First-principles data

Q: What does HSEsol give for an atomically thin sheet of Sn<sub>2</sub>H (chlorine replacing the outermost hydrogen) (remark: doubtful: the step to a band edge, which was taken from another method's bands, may not hold here)?
A: The work function is 6.53 eV.

Task: estimate the DFT (PBEsol) result for a (100)-oriented surface of NaInSeTe (C2/m) (t<sub>film</sub> = 12.0 Å).
Answer: ionization energy 5.72 eV